B2 AlIr (Pm-3m) by DFT (r2SCAN) (remark: doubtful) -> N(E) within ~0.2 eV of EF 0.216 states/eV per atom, Fermi-surface average of vF 3.783 10⁵ m/s
Cr3AlB6O15 (R3) by PBE+U -> net spin moment 0.12 μB per atom